Calculated properties

Compound  Space group  Case  Theory  Remark  Result
Ru(0001) with 1 ML of H in fcc sites  -  N atom (in C11H24N3Zr, which has no bond to the surface; bonded to 2 C and Zr; one of 2 alike) of reacted ZrCp(NMe2)3 (turned into C11H24N3Zr (with H from the slab, with no bond to the surface)), 0.99 nm⁻² coverage  r2SCAN ΔSCF on r2SCAN+rVV10 geometries  not checked against measurements; other products may be lower; the hole is probably overscreened in this small cell; a charge-transfer final state, so the main line may lie higher  N 1s core-level shift with respect to N bound to 2 C and Zr in gaseous ZrCp(NMe2)3 after adding the adsorbate-free surface's work function 1.68 eV; final-state (screening) part of the N 1s shift (relative to N bonded to 2 C and Zr in gaseous ZrCp(NMe2)3, after adding the adsorbate-free surface's work function) -1.23 eV
β-Si3N4  P63/m  C on Si's site, charge 0, atom: N with 3 Si at 1.72 to 1.73 Å, 3.2 Å from the defect  PBEsol ΔSCF on r2SCAN geometries  such values missed their lab check  N 1s XPS chemical shift vs. the equivalent site in the defect-free crystal -0.12 eV; N 1s core-level binding energy shift relative to the average over N sites in the perfect crystal -0.03 eV
dried a-SiO₂ with strained, exposed Si atoms and 1.4 free OH groups per nm²  -  N atom (in C2H6N; bonded to 2 C, and to Si of the surface) of reacted Ta(NMe2)5 (split into C8H24N4Ta (on O) and C2H6N (on Si)), 0.69 nm⁻² coverage  HSE06 ΔSCF on r2SCAN+rVV10 geometries  not checked against measurements; one small patch, and a learned potential made the glass; the surface is metastable, as it has a lower form; other products may be lower  core-level N 1s binding-energy shift (relative to N bonded to 2 C and Ta in gaseous Ta(NMe2)5, the mean over its unlike such atoms) 1.65 eV
m-HfO₂  -  nitrogen-nitrogen pair (Nᵢ–Nᵢ), charge -2, on the O site with 3 Hf at 2.04 to 2.14 Å, atom: N with 1 N at 1.24 Å and 3 Hf at 2.19 to 2.60 Å, part of the defect  HSE06 ΔSCF on r2SCAN geometries  such values missed their lab check  N 1s XPS chemical shift vs. N on the O site (q = -1) 3.16 eV
wurtzite GaN  P63mc  Zr on Ga's site, charge +1, atom: N with 3 Ga at 1.97 Å and 1 Zr at 2.06 Å, 2.1 Å from the defect  r2SCAN ΔSCF  such values missed their lab check  N 1s XPS chemical shift relative to the defect-free host 0.38 eV; initial-state contribution to the N 1s core-level shift relative to the perfect crystal 0.40 eV; final-state relaxation contribution to the N 1s BE shift from the perfect-lattice value -0.02 eV